Calculated properties

With DFT-r2SCAN, we obtain for Ca6SnSbO2 (#225) a net magnetic moment μ of 0.00 μB/atom. With r2SCAN+rVV10, we obtain for Na3RhF6 (#14) a net magnetic moment μ of 0.00 μB/atom. With DFT-r2SCAN, we obtain for YMoC (C2/m) a net magnetic moment μ of 0.00 μB/atom. Calculations on rock-salt SrSe (Fm-3m) with DFT-r2SCAN yield a net magnetic moment μ of 0.00 μB/atom. Calculations on NaLiMoO4 (#148) with DFT-r2SCAN yield a net magnetic moment μ of 0.00 μB/atom. Calculations on Pt15Ag4Ge5 (#2) with DFT-r2SCAN yield a net magnetic moment μ of 0.00 μB/atom. With DFT-r2SCAN, we obtain for Ca5Pd2Sn (#140) a net magnetic moment μ of 0.00 μB/atom. Calculations on SmPd2Au3 (#20) with DFT-r2SCAN (remark: 4f moments left out) yield a net magnetic moment μ of 0.00 μB/atom.